DFT results

r²SCAN predicts that rhombohedral Al8Pd6Mg [R-3, no. 148] has a shortest Pd–Al distance of 2.51 Å and a shortest Mg–Pd distance of 2.63 Å. r2SCAN+U+rVV10 gives KHg2MnCl8 [P-1] a shortest Mn–Cl distance of 2.26 Å, a shortest Hg–Cl distance of 2.49 Å and a shortest K–Cl distance of 3.14 Å. r²SCAN gives tetragonal SnIn7Sr2 [P-4m2, no. 115] a NN In–In separation of 2.78 Å, a shortest In–Sn distance of 2.96 Å and a shortest Sr–In distance of 3.80 Å. r2SCAN+rVV10 gives triclinic NbTlH2Cl8 [P-1, no. 2] a shortest H–Cl distance of 1.30 Å, a shortest Nb–Cl distance of 2.35 Å and a shortest Tl–Cl distance of 3.27 Å. r2SCAN+rVV10 predicts that monoclinic InK4Cl5 [C2/m, no. 12] has a shortest K–Cl distance of 3.11 Å and a shortest In–Cl distance of 3.16 Å. r2SCAN+rVV10 predicts that rhombohedral ordered Cs0.625K0.375Cl [R-3m, no. 166] has a shortest K–Cl distance of 3.20 Å and a shortest Cs–Cl distance of 3.34 Å. r²SCAN predicts that CsNa2CrH6 [Pnnm] has a shortest Cr–H distance of 1.72 Å, a shortest Na–H distance of 2.16 Å and a shortest Cs–H distance of 3.22 Å. r²SCAN predicts that SrIrGe [P-6m2] has a shortest Ir–Ge distance of 2.41 Å and a shortest Sr–Ir distance of 3.37 Å. r2SCAN+rVV10 predicts that monoclinic Tl2NaKCl4 [P2/m, no. 10] has a shortest Na–Cl distance of 2.89 Å, a shortest K–Cl distance of 3.03 Å and a shortest Tl–Cl distance of 3.13 Å. r²SCAN gives tetragonal In2ZrSc [P4/mmm, no. 123] a shortest Sc–In distance of 3.14 Å and a shortest Zr–In distance of 3.15 Å. r2SCAN+rVV10 gives monoclinic Na2Y(CO3)2(OH) [C2/c, no. 15] a shortest H–O distance of 0.97 Å, a shortest C–O distance of 1.26 Å, a shortest Na–O distance of 2.24 Å and a shortest Y–O distance of 2.25 Å. r²SCAN predicts that tetragonal CuBaF4 [I4/mcm, no. 140] has a shortest Cu–F distance of 1.89 Å and a shortest Ba–F distance of 2.66 Å. r²SCAN gives LaPd6Al [P4/mmm] a shortest Pd–Al distance of 2.69 Å, a NN Pd–Pd separation of 2.69 Å and a shortest La–Pd distance of 2.92 Å. r²SCAN predicts that BaCu2GeS4 [I-42m] has a shortest Ge–S distance of 2.23 Å, a shortest Cu–S distance of 2.42 Å and a shortest Ba–S distance of 3.06 Å. r2SCAN+rVV10 predicts that orthorhombic UCuPb2Se5 [Cmc2_1, no. 36] has a shortest Cu–Se distance of 2.40 Å, a shortest U–Se distance of 2.72 Å and a shortest Pb–Se distance of 2.87 Å. r²SCAN gives tetragonal AuTi2Zr [P4_2/mmc, no. 131] a NN Ti–Ti separation of 2.55 Å, a NN Zr–Zr separation of 2.64 Å and a shortest Ti–Au distance of 2.91 Å. r²SCAN gives VFeRh2 [I4/mmm] a shortest Fe–Rh distance of 2.62 Å and a shortest V–Rh distance of 2.62 Å. r2SCAN+U predicts that monoclinic Cu2MgP2O8 [C2, no. 5] has a shortest P–O distance of 1.52 Å, a shortest Cu–O distance of 1.87 Å and a shortest Mg–O distance of 2.03 Å. r²SCAN gives monoclinic NpCuPb2O6 [C2/m, no. 12] a shortest Np–O distance of 1.92 Å, a shortest Cu–O distance of 1.97 Å and a shortest Pb–O distance of 2.53 Å. r2SCAN+rVV10 predicts that orthorhombic LiH2SI [Pmma, no. 51] has a shortest H–S distance of 1.35 Å, a shortest Li–S distance of 2.58 Å and a shortest H–I distance of 2.72 Å. r2SCAN+rVV10 gives rhombohedral InTlK2Cl6 [R3, no. 146] a shortest In–Cl distance of 2.52 Å, a shortest Tl–Cl distance of 3.03 Å and a shortest K–Cl distance of 3.07 Å. r²SCAN predicts that orthorhombic Ba2F5 [Ibam, no. 72] has a NN F–F separation of 2.46 Å and a shortest Ba–F distance of 2.61 Å. r²SCAN gives orthorhombic Zn5Ir2Ca [Immm, no. 71] a shortest Ir–Zn distance of 2.42 Å and a shortest Ca–Ir distance of 3.11 Å. r²SCAN predicts that monoclinic AuBa3Si2 [P2_1/c, no. 14] has a shortest Au–Si distance of 2.50 Å, a NN Si–Si separation of 2.50 Å and a shortest Ba–Si distance of 3.31 Å. r²SCAN gives orthorhombic YLa3 [Cmmm, no. 65] a NN La–La separation of 3.69 Å and a shortest La–Y distance of 3.69 Å. r²SCAN gives MgPdIn4 [I4/mcm] a shortest Mg–Pd distance of 2.76 Å and a shortest Pd–In distance of 2.90 Å. r²SCAN predicts that rhombohedral W3PuK2O12 [R-3m, no. 166] has a shortest W–O distance of 1.89 Å, a shortest Pu–O distance of 2.21 Å and a shortest K–O distance of 2.81 Å. r²SCAN predicts that tetragonal PaNa4O5 [I4/m, no. 87] has a shortest Pa–O distance of 2.09 Å and a shortest Na–O distance of 2.34 Å. r²SCAN gives trigonal Al2Ni3Ti [P-3m1, no. 164] a shortest Ni–Al distance of 2.48 Å and a shortest Ti–Ni distance of 2.49 Å. r²SCAN predicts that Ti2Se [Pnma] has a shortest Ti–Se distance of 2.52 Å. r2SCAN+U gives Ba2Cu2AmNbO8 [P4/mmm] a shortest Nb–O distance of 1.96 Å, a shortest Cu–O distance of 1.99 Å, a shortest Am–O distance of 2.47 Å and a shortest Ba–O distance of 2.83 Å. r2SCAN+U gives Sr2YCu2AlO7 [Ima2] a shortest Al–O distance of 1.75 Å, a shortest Cu–O distance of 1.93 Å, a shortest Y–O distance of 2.34 Å and a shortest Sr–O distance of 2.45 Å.